Calculated properties

Pu(HF2)F2 [Cmcm] by r2SCAN+U → zz component of the H electric-field-gradient tensor in its principal axis system 1.05 ×10²¹ V/m², quadrupole asymmetry parameter for hydrogen 0.04, magnitude of the H quadrupole coupling constant 0.073 MHz, highest H NQR frequency 0.055 MHz
Al$_6$CuPd$_5$ [Cmmm] by r²SCAN → elastic stiffness C44 94.5 GPa, elastic stiffness C55 94.9 GPa, elastic stiffness C66 33.2 GPa
Mn$_3$Rb$_4$F$_{10}$ [I4/mmm] by HSE06 → largest unsigned sphere-projected magnetic moment among manganese sites 4.27 μB
NiCaF$_4$ [C2/c] by r2SCAN+U → closest Ni–F contact distance 1.97 Å, closest Ca–F contact distance 2.25 Å
Co$_2$TaZr [Amm2] by r²SCAN → average Bader volume per Zr atom 13.3 Å3, average Bader volume per Ta atom 15.5 Å3, average Bader volume per Co atom 15.8 Å3
FrAmBr6 [R-3m] by r2SCAN+rVV10 → m$_e$* (∥ ab) 2.5 mₑ, electron mass parallel to the c-axis 1.5 mₑ
Al$_8$CuZr$_2$ [P4/mmm] by r²SCAN → Bader partial charge averaged over Zr sites 0.85 e, Bader partial charge averaged over Cu sites -2.89 e, Bader partial charge averaged over Al sites 0.15 e
In$_5$MgSe$_8$ [F-43m] by r2SCAN+rVV10 → elastic stiffness C11 66.1 GPa, elastic stiffness C12 54.1 GPa, elastic stiffness C44 23.6 GPa
Rh$_3$CoTi$_4$ [P4/mmm] by r2SCAN + SOC → magnetization due to electron spin 0.06 T
Ba2In2Sn2P [C2/m] by r²SCAN (remark: metallic, and in good metals electrons carry most of the heat) → bulk modulus divided by modulus of rigidity 1.96, longitudinal wave speed c$_L$ 3.01 km/s, transverse speed of sound 1.66 km/s, v$_m$ 1.85 km/s, Debye temperature (Θ$_D$) 173 K, κ$_{ph}$,min 0.35 W/mK
PdCa$_4$Sr [Immm] by r²SCAN → electronic density of states at the Fermi level N(E$_F$) 0.80 per eV per atom
Zn3(AsO4)2·8H2O [C2/m] by GW (G₀W₀@r2SCAN) → theoretical smallest direct gap 6.84 eV, quasi-particle pole strength at the valence band top 0.80, quasiparticle weight at the conduction band minimum 0.85, theoretical band gap including spin-orbit coupling 6.65 eV, theoretical SOC-corrected minimum direct gap 6.84 eV
LaMg8Ir4 [I4/mmm] by r²SCAN → 5d-projected electron count per La site in the occupied bands 2.7, La 5d-band center vs. E$_F$ (occupied states) -2.22 eV, 4f-projected electron count per La site in the occupied bands 0.2, La 4f-band center vs. E$_F$ (occupied states) -1.72 eV, 5d-projected electron count per Ir site in the occupied bands 8.6, Ir 5d-band center vs. E$_F$ (occupied states) -2.22 eV
IrInSr$_2$O$_6$ [C2/m] by r²SCAN → total magnetic moment per atom 0.00 μB/atom
InPd$_7$As$_2$Te$_2$ [I4/mmm] by r²SCAN → interband ε$_2$ at 0.5 eV 35, interband ε$_2$ at 0.75 eV 32, interband ε$_2$ at 1 eV 52, interband ε$_2$ at 1.25 eV 56, interband ε$_2$ at 1.5 eV 33, interband ε$_2$ at 2 eV 22
Rb2TcI4Br2 [I4/mmm] by r2SCAN+rVV10 → 4p-projected electron count per Br site in the occupied bands 5.4, mean energy of the filled bromine 4p states measured from the valence band edge -2.28 eV